DFT results

monoclinic C17H18Br2N2O [#15] by r2SCAN+rVV10 → distance to the next valence band 0.00 eV
monoclinic BiVO4 [#5] by r²SCAN → elastic constant (C46) -4.8 GPa
tetragonal LaCoNiGe2 [#119] by r²SCAN → interband ε2 (3 eV) 11, interband ε2 (5 eV) 11
K2CrWN4 [P1] by r2SCAN shifted to the HSE06 gap → refractive index at long wavelengths 2.71, electronic permittivity 7.34, refractive index at 589 nm 3.53, birefringence at long wavelengths 0.026, birefringence at 589 nm 0.353, onset of direct absorption at 1 per μm 1.89 eV
orthorhombic La3Ge3Si [#44] by r²SCAN → mean Bader basin volume (La) 24.7 Å³, mean Bader basin volume (Ge) 26.6 Å³, mean Bader basin volume (Si) 22.3 Å³
triclinic SrV3(BO3)4 [#1] by r2SCAN+U → mean electron effective mass 22.00 electron masses
tetragonal BaAu3In4 [#123] by r²SCAN (remark: metallic, and in good metals electrons carry most of the heat) → bulk over shear modulus 2.79, longitudinal sound speed 3.15 km/s, transverse sound speed 1.55 km/s, mean sound speed 1.74 km/s, Debye temperature 177 K, minimum lattice thermal conductivity 0.40 W/(m K)
tetragonal ordered MgTe0.5Se0.5 [#122] by r2SCAN+rVV10 → mean electron effective mass 0.21 electron masses
orthorhombic Ba3(BO3)2 [#58] by r²SCAN → gap slope with pressure 46.3 meV/GPa, calculated gap slope with log volume -3.22 eV, calculated least direct gap slope with log volume -3.22 eV, hydrostatic bulk modulus 69.6 GPa
C3H6LiO7P [P-1] by r2SCAN+rVV10 → elastic constant (C45) -0.2 GPa, elastic constant (C46) -1.1 GPa, elastic constant (C56) 1.0 GPa
orthorhombic Mg7Pd2In2 [#71] by r²SCAN → quadrupole coupling size (In) 88.8 MHz, highest NQR line (In) 14.6 MHz
monoclinic K4As2Se5 [#14] by r2SCAN+rVV10 → distance to the next valence band 0.00 eV